Simulation summary

mBJ run on ZrRhBi (F-43m) finished: theoretical difference between the lowest direct gap and the fundamental band gap in mBJ = 0.55 eV
PBE run on Na7SnAs (P3m1) finished: net magnetic moment μ = 0.0 μ_B/atom